{"formula": "Y₃ThFe₆Rh₂Ge₈", "sg": "Cm, #8", "xc": "r2SCAN meta-GGA", "highest magnetic moment on any atom [μB]": 2.75, "J_s [T]": 0.00, "magnitude of the spin polarization at the Fermi level [%]": 0.00, "magnetic energy difference ΔE = E_other − E_FM (lowest-energy other order) [meV per magnetic atom]": -9}
{"formula": "TlTcO₃", "sg": "Pm3̄m, #221", "xc": "r2SCAN meta-GGA", "highest magnetic moment on any atom [μB]": 0.88, "J_s [T]": 0.00, "magnitude of the spin polarization at the Fermi level [%]": 0.00, "magnetic energy difference ΔE = E_other − E_FM (lowest-energy other order) [meV per magnetic atom]": -59}